First-principles data

N_O-H complex near the a-Al2O3/a-InGaZnO4 interface, 2.7 Å into the amorphous InGaZnO4 from interface 2 by DFT (r2SCAN) (remark: one site in one model; the passivant doesn't stay bonded at the defect; this method missed its lab check) -> oxygen-hydrogen bond length, charge state +6 0.972 Å, ωe of the O-H stretch, charge state +6 3656 1/cm, anharmonic O-H stretch LVM frequency, charge state +6 3479 1/cm, harmonic ν(O-D) at q = +6 2662 1/cm, anharmonic O–D stretching-mode wavenumber (q = +6) 2567 1/cm